| formula | symmetry | system | functional | result |
|---|---|---|---|---|
| Mn4OF6 | No. 137 | - | HSE06 hybrid DFT | theoretical minimum direct band gap 4.00 eV; D_calc 4.36 g/cm^3; E_hull (compound itself excluded from the hull) 26 meV/atom |
| Zn2Mn3Ge5 | No. 19 | - | r2SCAN meta-GGA | magnetic moment per atom 0.00 μ_B/atom |
| Fe6W2C | No. 47 | double counting: fixed, kelvin: 600 | r2SCAN+DMFT at 600 K with a fixed double counting, paramagnetic | theoretical paramagnetic-phase band gap from dynamical mean-field theory 0.0 eV; maximum persistent local magnetic moment along one axis in the paramagnetic state (DMFT) 1.99 μB; largest single-axis instantaneous local moment from dynamical mean-field theory 2.46 μB |
| Y9C | No. 166 | - | r2SCAN meta-GGA | magnetic moment per atom 0.00 μ_B/atom |
| NbWS5 | P21/m | - | r2SCAN+rVV10 | E_form -0.89 eV per atom |
| TiFe2O5 | No. 5 | - | r2SCAN+U | modulus of elasticity in shear 85 GPa; tensile modulus 223 GPa |
| Cu5RuO4 | P-1 | - | r2SCAN meta-GGA | E_form -0.61 eV per atom |
| Fe5Te2I8 | Cm | - | r2SCAN+U+rVV10 | E_form -0.24 eV per atom |